formula & symmetry & method & result \\
\hline
MgPd$_{3}$H & Pm$\bar{3}$m, #221 & DFT-r2SCAN & plasma frequency 5.18 eV; rms Fermi velocity 4.30 ×10⁵ m/s; resistivity times mean free path 9.76 ×10⁻¹⁶ Ω m² \\
Mg$_{3}$Rh$_{4}$Sn & R$\bar{3}$m, #166 & DFT-r2SCAN & plasma frequency 5.40 eV; rms Fermi velocity 7.43 ×10⁵ m/s; resistivity times mean free path 12.9 ×10⁻¹⁶ Ω m²; lowest plasma frequency 5.17 eV; highest plasma frequency 5.52 eV; resistivity times mean free path along best axis 12.4 ×10⁻¹⁶ Ω m² \\
Hf$_{4}$GeC$_{3}$ & P6$_{3}$/mmc, #194 & DFT-r2SCAN & plasma frequency 4.63 eV; rms Fermi velocity 7.15 ×10⁵ m/s; resistivity times mean free path 17.2 ×10⁻¹⁶ Ω m²; lowest plasma frequency 4.35 eV; highest plasma frequency 4.76 eV; resistivity times mean free path along best axis 16.3 ×10⁻¹⁶ Ω m² \\
La$_{6}$Ge$_{2}$Bi$_{3}$Te & C2/m, #12 & r²SCAN+rVV10 & plasma frequency 2.36 eV; rms Fermi velocity 3.82 ×10⁵ m/s; resistivity times mean free path 36.2 ×10⁻¹⁶ Ω m²; lowest plasma frequency 1.91 eV; highest plasma frequency 2.56 eV; resistivity times mean free path along best axis 31.8 ×10⁻¹⁶ Ω m² \\